DFT results

ωB97M-V//ωB97X-D3(BJ) predicts that the reaction YCl3(NH3)⁺(g) → YCl2(NH3)(g) + Cl⁺(g) (remark: not checked against measurements) has a dissociation energy at 0 K of 8.68 eV.